{"formula": "Si", "case": "pair made of a substitutional indium atom and a vacancy, charge -2, spin 1/2, about C2h symmetry, nucleus: Si with 4 Si at 2.35 to 2.36 Å, 3.92 Å from the atom with the most spin, mean of 4 alike", "xc": "PBEsol on HSE06 geometries", "remark": "rough, as it's sensitive to the k-mesh; the isotropic part lacks core polarization", "²⁹Si Fermi contact term [MHz]": -2.23, "axial spin-dipolar term b of the ²⁹Si A-tensor (A∥ = a_iso + 2b) [MHz]": -1.77}